Simulation summary

compound	space group	functional	result
Ca3Zr2SnN6	C2/m, monoclinic	r²SCAN	square root of the per-axis mean-square displacement (MSD) of Ca at 298 K 0.067 angstrom; square root of the per-axis mean-square displacement (MSD) of Zr at 298 K 0.064 angstrom; square root of the per-axis mean-square displacement (MSD) of Sn at 298 K 0.062 angstrom; square root of the per-axis mean-square displacement (MSD) of N at 298 K 0.068 angstrom
Ba3ThSe7	Imm2, orthorhombic	r²SCAN+rVV10	square root of the per-axis mean-square displacement (MSD) of Ba at 298 K 0.110 angstrom; square root of the per-axis mean-square displacement (MSD) of Th at 298 K 0.085 angstrom; square root of the per-axis mean-square displacement (MSD) of Se at 298 K 0.113 angstrom
K2SO4	Pnma	r²SCAN	square root of the per-axis mean-square displacement (MSD) of K at 298 K 0.133 angstrom; square root of the per-axis mean-square displacement (MSD) of S at 298 K 0.103 angstrom; square root of the per-axis mean-square displacement (MSD) of O at 298 K 0.148 angstrom
C14 Laves phase BaMg2	-	r²SCAN	square root of the per-axis mean-square displacement (MSD) of Ba at 298 K 0.137 angstrom; square root of the per-axis mean-square displacement (MSD) of Mg at 298 K 0.140 angstrom
K2NiF4-type Rb2MnF4	-	r²SCAN+U	square root of the per-axis mean-square displacement (MSD) of Rb at 298 K 0.127 angstrom; square root of the per-axis mean-square displacement (MSD) of Mn at 298 K 0.093 angstrom; square root of the per-axis mean-square displacement (MSD) of F at 298 K 0.137 angstrom
SrGeO3	C2/c, monoclinic	r²SCAN	square root of the per-axis mean-square displacement (MSD) of Sr at 298 K 0.104 angstrom; square root of the per-axis mean-square displacement (MSD) of Ge at 298 K 0.082 angstrom; square root of the per-axis mean-square displacement (MSD) of O at 298 K 0.110 angstrom
cubic Gd2O3	-	r²SCAN	square root of the per-axis mean-square displacement (MSD) of Gd at 298 K 0.065 angstrom; square root of the per-axis mean-square displacement (MSD) of O at 298 K 0.078 angstrom
AgZnF3	R-3, rhombohedral	r²SCAN	square root of the per-axis mean-square displacement (MSD) of Ag at 298 K 0.155 angstrom; square root of the per-axis mean-square displacement (MSD) of Zn at 298 K 0.126 angstrom; square root of the per-axis mean-square displacement (MSD) of F at 298 K 0.152 angstrom
Mn2ZrGe4O12	P4/nbm	r²SCAN+U	square root of the per-axis mean-square displacement (MSD) of Mn at 298 K 0.091 angstrom; square root of the per-axis mean-square displacement (MSD) of Zr at 298 K 0.059 angstrom; square root of the per-axis mean-square displacement (MSD) of Ge at 298 K 0.064 angstrom; square root of the per-axis mean-square displacement (MSD) of O at 298 K 0.081 angstrom
K2CuNbS4	Fddd	r²SCAN+rVV10	square root of the per-axis mean-square displacement (MSD) of K at 298 K 0.167 angstrom; square root of the per-axis mean-square displacement (MSD) of Cu at 298 K 0.145 angstrom; square root of the per-axis mean-square displacement (MSD) of Nb at 298 K 0.109 angstrom; square root of the per-axis mean-square displacement (MSD) of S at 298 K 0.143 angstrom
Cd4OF6	P42/nmc	r²SCAN	square root of the per-axis mean-square displacement (MSD) of Cd at 298 K 0.088 angstrom; square root of the per-axis mean-square displacement (MSD) of O at 298 K 0.088 angstrom; square root of the per-axis mean-square displacement (MSD) of F at 298 K 0.107 angstrom
Ca2Al2O5	Ima2	r²SCAN	square root of the per-axis mean-square displacement (MSD) of Ca at 298 K 0.075 angstrom; square root of the per-axis mean-square displacement (MSD) of Al at 298 K 0.066 angstrom; square root of the per-axis mean-square displacement (MSD) of O at 298 K 0.076 angstrom